First-principles data

Calculations on hydrogen interstitial defect in amorphous In-Ga-Zn oxide of metal composition In:Ga:Zn = 1:3:6 (number of atoms: 154, sample index: 7) with r2SCAN + transition-state theory (remark: a learned potential made the glass; the activation energy is too high, to judge by measurements) yield a log10 of the defect diffusion coefficient in cm²/s for charge state +1 at 100 °C of -16.2, a log10 of the defect diffusion coefficient in cm²/s for charge state +1 at 200 °C of -13.1, a log10 of the defect diffusion coefficient in cm²/s for charge state +1 at 300 °C of -11.0 and a log10 of the defect diffusion coefficient in cm²/s for charge state +1 at 400 °C of -9.6.
Calculations on V_O defect in amorphous InGaZnO4 (number of atoms: 168, sample index: 4) with HISS + transition-state theory with r2SCAN prefactors (remark: a learned potential made the glass; not checked against measurements; the highest saddle's energy is only estimated) yield a lg(D / cm² s⁻¹) at 100 °C, Fermi level at E_C, with trapping at charge 0 of -23.3, a lg(D / cm² s⁻¹) at 200 °C, Fermi level at E_C, with trapping at charge 0 of -18.7, a lg(D / cm² s⁻¹) at 300 °C, Fermi level at E_C, with trapping at charge 0 of -15.7 and a lg(D / cm² s⁻¹) at 400 °C, Fermi level at E_C, with trapping at charge 0 of -13.6.
With DD-PBE0 + transition-state theory with r2SCAN prefactors, we obtain for interstitial H in amorphous In-Ga-Zn oxide (In:Ga:Zn = 2:3:1) (174-atom sample no. 1) (remark: a learned potential made the glass; the activation energy is too high, to judge by measurements) a log10 of the defect diffusion coefficient in cm²/s for charge state +1 at 100 °C of -18.2, a log10 of the defect diffusion coefficient in cm²/s for charge state +1 at 200 °C of -14.5, a log10 of the defect diffusion coefficient in cm²/s for charge state +1 at 300 °C of -12.1 and a log10 of the defect diffusion coefficient in cm²/s for charge state +1 at 400 °C of -10.5.
Calculations on V_O in a-In-Ga-Zn-O (In:Ga:Zn = 4:2:3) (number of atoms: 168, sample index: 5) with HSE06 (relaxed in HSE06) + transition-state theory with r2SCAN prefactors (remark: a learned potential made the glass; not checked against measurements) yield a log10 of the defect diffusion coefficient in cm²/s for charge state +2 at 100 °C of -21.9, a log10 of the defect diffusion coefficient in cm²/s for charge state +2 at 200 °C of -17.5, a log10 of the defect diffusion coefficient in cm²/s for charge state +2 at 300 °C of -14.6 and a log10 of the defect diffusion coefficient in cm²/s for charge state +2 at 400 °C of -12.6.
With DD-PBE0 + transition-state theory with r2SCAN prefactors, we obtain for interstitial H in amorphous In-Ga oxide (In:Ga = 1:5) (180-atom sample no. 5) (remark: a learned potential made the glass; the activation energy is too high, to judge by measurements) a lg(D / cm² s⁻¹) at 100 °C, Fermi level at E_C, with trapping at charge -1 of -20.7, a lg(D / cm² s⁻¹) at 200 °C, Fermi level at E_C, with trapping at charge -1 of -16.6, a lg(D / cm² s⁻¹) at 300 °C, Fermi level at E_C, with trapping at charge -1 of -13.8 and a lg(D / cm² s⁻¹) at 400 °C, Fermi level at E_C, with trapping at charge -1 of -11.9.
With HSE06 + transition-state theory with r2SCAN prefactors, we obtain for oxygen vacancy in amorphous Ga–Zn–O (Ga:Zn = 5:1) (number of atoms: 174, sample index: 2) (remark: a learned potential made the glass; not checked against measurements) a log10 of the defect diffusion coefficient in cm²/s for charge state +2 at 100 °C of -23.0, a log10 of the defect diffusion coefficient in cm²/s for charge state +2 at 200 °C of -18.3, a log10 of the defect diffusion coefficient in cm²/s for charge state +2 at 300 °C of -15.3 and a log10 of the defect diffusion coefficient in cm²/s for charge state +2 at 400 °C of -13.2.
With HSE06 (relaxed in HSE06) + transition-state theory with r2SCAN prefactors, we obtain for an O vacancy in amorphous Ga-Zn oxide (Ga:Zn = 1:2) (156-atom sample no. 7) (remark: a learned potential made the glass; not checked against measurements; corrected for the glass's own relaxation) a log10 of the defect diffusion coefficient in cm²/s for charge state +2 at 100 °C of -20.4, a log10 of the defect diffusion coefficient in cm²/s for charge state +2 at 200 °C of -16.1, a log10 of the defect diffusion coefficient in cm²/s for charge state +2 at 300 °C of -13.4 and a log10 of the defect diffusion coefficient in cm²/s for charge state +2 at 400 °C of -11.5.
With HISS + transition-state theory with r2SCAN prefactors, we obtain for hydrogen interstitial defect in amorphous In-Ga-Zn oxide of metal composition In:Ga:Zn = 3:2:1 (number of atoms: 174, sample index: 1) (remark: a learned potential made the glass; the activation energy is too high, to judge by measurements) a log10 of the defect diffusion coefficient in cm²/s for charge state +1 at 100 °C of -20.2, a log10 of the defect diffusion coefficient in cm²/s for charge state +1 at 200 °C of -16.4, a log10 of the defect diffusion coefficient in cm²/s for charge state +1 at 300 °C of -13.8 and a log10 of the defect diffusion coefficient in cm²/s for charge state +1 at 400 °C of -12.0.
With DD-PBE0 + transition-state theory with r2SCAN prefactors, we obtain for an O vacancy in amorphous In-Ga oxide (In:Ga = 1:2) (180-atom sample no. 7) (remark: a learned potential made the glass; not checked against measurements) a log10 of the defect diffusion coefficient in cm²/s for charge state +2 at 100 °C of -29.0, a log10 of the defect diffusion coefficient in cm²/s for charge state +2 at 200 °C of -22.9, a log10 of the defect diffusion coefficient in cm²/s for charge state +2 at 300 °C of -19.1 and a log10 of the defect diffusion coefficient in cm²/s for charge state +2 at 400 °C of -16.4.
With HISS + transition-state theory with r2SCAN prefactors, we obtain for V_O in a-In-Ga-Zn-O (In:Ga:Zn = 5:1:6) (mean across samples) (remark: a learned potential made the glass; not checked against measurements) a lg(D / cm² s⁻¹) at 100 °C, Fermi level at E_C, with trapping at charge 0 of -19.6, a lg(D / cm² s⁻¹) at 200 °C, Fermi level at E_C, with trapping at charge 0 of -15.7, a lg(D / cm² s⁻¹) at 300 °C, Fermi level at E_C, with trapping at charge 0 of -13.1 and a lg(D / cm² s⁻¹) at 400 °C, Fermi level at E_C, with trapping at charge 0 of -11.4.
With HISS + transition-state theory with r2SCAN prefactors, we obtain for V_O in a-In-Ga-Zn-O (In:Ga:Zn = 2:1:3) (number of atoms: 162, sample index: 7) (remark: a learned potential made the glass; not checked against measurements) a log10 of the defect diffusion coefficient in cm²/s for charge state +2 at 100 °C of -25.1, a log10 of the defect diffusion coefficient in cm²/s for charge state +2 at 200 °C of -19.8, a log10 of the defect diffusion coefficient in cm²/s for charge state +2 at 300 °C of -16.4 and a log10 of the defect diffusion coefficient in cm²/s for charge state +2 at 400 °C of -14.0.
Calculations on H interstitial in amorphous Ga-Zn-O (Ga:Zn = 1:1) (number of atoms: 162, sample index: 8) with HSE06 (relaxed in HSE06) + transition-state theory with r2SCAN prefactors (remark: a learned potential made the glass; the activation energy is too high, to judge by measurements) yield a lg(D / cm² s⁻¹) at 100 °C, Fermi level at E_C, with trapping at charge -1 of -16.0, a lg(D / cm² s⁻¹) at 200 °C, Fermi level at E_C, with trapping at charge -1 of -13.0, a lg(D / cm² s⁻¹) at 300 °C, Fermi level at E_C, with trapping at charge -1 of -11.0 and a lg(D / cm² s⁻¹) at 400 °C, Fermi level at E_C, with trapping at charge -1 of -9.7.